Computed values

formula, symmetry, theory, remark, result
Fe1 Pd12 Sn3, P4/mmm, r2SCAN, the magnetic order is undecided, maximum atomic magnetic moment μ_max 3.64 μB; μ_0M 0.22 T; Fermi-level spin polarization magnitude 27 %; FM stabilisation energy against the most favourable competing order 3 meV per magnetic atom
Cr1 W7, Im-3m, "PBEsol+DMFT at 600 K with a fixed double counting, paramagnetic", -, DMFT bandgap E_g in the PM phase 0.0 eV; mass enhancement m*/m from DFT+DMFT 1.09; Sommerfeld coefficient γ per formula unit from DMFT 10.8 mJ/(mol K²); DMFT instantaneous local magnetic moment 1.928 μB; long-time μ_loc (DMFT) 0.23 μB